DFT results

Q: What does r2SCAN meta-GGA give for a Zn atom (bonded to 4 O; 2.86 Å from the defect) at an O vacancy (charge +2; the missing O was bonded to 1 In, 1 Ga and 2 Zn; nearest metals Ga at 2.2 Å, In at 2.4 Å, Zn at 2.7 Å, Zn at 2.9 Å and Ga at 3.3 Å) in amorphous InGaZnO4 (cooled at 270 K/ps) (remark: not checked against measurements; a learned potential made the glass; without the cell's charged background, about 0.2 eV higher per unit of positive charge; with the core hole its sign may differ)?
A: The initial-state Zn 1s binding-energy shift (relative to its element's mean in the defect-free film) is 0.32 eV and the initial-state Zn 1s binding-energy shift (relative to the same atom without the defect) is 0.22 eV.

Task: estimate the r2SCAN meta-GGA result for a Zn atom (bonded to 4 O; 2.40 Å from the defect) at interstitial H (charge +1; as a hydroxyl; nearest metals Zn at 2.4 Å, Zn at 2.5 Å, Zn at 2.6 Å, In at 2.8 Å and In at 3.6 Å) in amorphous 4:2:3 indium-gallium-zinc oxide (remark: not checked against measurements; a learned potential made the glass; includes a lasting rearrangement of the glass; without the cell's charged background, about 0.2 eV higher per unit of positive charge; with the core hole its sign may differ).
Answer: initial-state Zn 1s binding-energy shift (relative to its element's mean in the defect-free film) 0.06 eV and initial-state Zn 1s binding-energy shift (relative to the same atom without the defect) 0.03 eV

Q: What does r2SCAN meta-GGA give for a Zn atom (bonded to 4 O; 3.92 Å from the defect) at an O vacancy holding one H (charge -1; as H on metal; the missing O was bonded to 1 Ga and 3 Zn; nearest metals Zn at 1.4 Å, Zn at 1.4 Å, Zn at 1.6 Å, Zn at 3.4 Å and Zn at 3.4 Å) in amorphous 1:3:6 indium-gallium-zinc oxide (remark: not checked against measurements; a learned potential made the glass; metals trap two of the electrons, and in HSE06 such forms are almost never as stable as charge +1; without the cell's charged background, about 0.2 eV higher per unit of positive charge; with the core hole its sign may differ)?
A: The initial-state Zn 1s binding-energy shift (relative to its element's mean in the defect-free film) is -0.02 eV and the initial-state Zn 1s binding-energy shift (relative to the same atom without the defect) is -0.13 eV.

Q: What does r2SCAN meta-GGA give for a Zn atom (bonded to 4 O; to 5 O without the defect; 2.27 Å from the defect) at an O vacancy holding one H (charge +1; as H on metal; the missing O was bonded to 1 In and 3 Zn; nearest metals Zn at 1.8 Å, In at 2.1 Å, Zn at 2.3 Å, Zn at 2.5 Å and Zn at 3.6 Å) in amorphous 1:1:2 indium-gallium-zinc oxide (remark: not checked against measurements; a learned potential made the glass; without the cell's charged background, about 0.2 eV higher per unit of positive charge; with the core hole its sign may differ)?
A: The initial-state Zn 1s binding-energy shift (relative to its element's mean in the defect-free film) is 0.77 eV and the initial-state Zn 1s binding-energy shift (relative to the same atom without the defect) is 0.69 eV.

Q: What does r2SCAN meta-GGA give for a Zn atom (bonded to 4 O; 2.90 Å from the defect) at an O vacancy holding one H (charge -1; as H on metal; the missing O was bonded to 1 In and 3 Zn; nearest metals Zn at 1.5 Å, Zn at 2.0 Å, Zn at 2.1 Å, In at 2.1 Å and In at 3.5 Å) in amorphous ternary oxide containing indium and zinc in a mole ratio of 1 to 3 (remark: not checked against measurements; a learned potential made the glass; it may ionize in a larger cell; metals trap two of the electrons, and in HSE06 such forms are almost never as stable as charge +1; without the cell's charged background, about 0.2 eV higher per unit of positive charge; with the core hole its sign may differ)?
A: The initial-state Zn 1s binding-energy shift (relative to its element's mean in the defect-free film) is 0.15 eV and the initial-state Zn 1s binding-energy shift (relative to the same atom without the defect) is 0.11 eV.

Q: What does r2SCAN meta-GGA give for a Zn atom (bonded to 4 O; 3.43 Å from the defect) at an O vacancy holding one H (charge +1; as H on metal; the missing O was bonded to 4 Zn; nearest metals Zn at 2.1 Å, Zn at 2.3 Å, Zn at 2.4 Å, Zn at 2.6 Å and Zn at 3.3 Å) in amorphous 1:1:4 indium-gallium-zinc oxide (remark: not checked against measurements; a learned potential made the glass; includes a lasting rearrangement of the glass; without the cell's charged background, about 0.2 eV higher per unit of positive charge; with the core hole its sign may differ)?
A: The initial-state Zn 1s binding-energy shift (relative to its element's mean in the defect-free film) is 0.34 eV and the initial-state Zn 1s binding-energy shift (relative to the same atom without the defect) is 0.04 eV.

Task: estimate the r2SCAN meta-GGA result for a Zn atom (bonded to 4 O; 2.71 Å from the defect) at an O vacancy (charge +2; the missing O was bonded to 1 Ga and 3 Zn; nearest metals Ga at 2.1 Å, Zn at 2.2 Å, Zn at 2.3 Å, Zn at 2.7 Å and Zn at 3.2 Å) in amorphous 2:1:2 indium-gallium-zinc oxide (remark: not checked against measurements; a learned potential made the glass; includes a lasting rearrangement of the glass; without the cell's charged background, about 0.2 eV higher per unit of positive charge; with the core hole its sign may differ).
Answer: initial-state Zn 1s binding-energy shift (relative to its element's mean in the defect-free film) 0.69 eV and initial-state Zn 1s binding-energy shift (relative to the same atom without the defect) 0.39 eV

Task: estimate the r2SCAN meta-GGA result for a Zn atom (neighbours O at 1.94, 1.95 and 2.14 Å; H at 1.67 Å; nearest metal Ga at 3.02 Å; 1.67 Å from the defect) at an O vacancy holding one H (charge +1; as H on metal; the missing O was bonded to 1 In, 1 Ga and 2 Zn; nearest metals Ga at 1.8 Å, Zn at 1.9 Å, In at 2.4 Å, Zn at 2.6 Å and Ga at 3.6 Å) in amorphous 1:3:2 indium-gallium-zinc oxide (remark: not checked against measurements; a learned potential made the glass; without the cell's charged background, about 0.2 eV higher per unit of positive charge; with the core hole its sign may differ).
Answer: initial-state Zn 1s binding-energy shift (relative to its element's mean in the defect-free film) 0.70 eV and initial-state Zn 1s binding-energy shift (relative to the same atom without the defect) 0.41 eV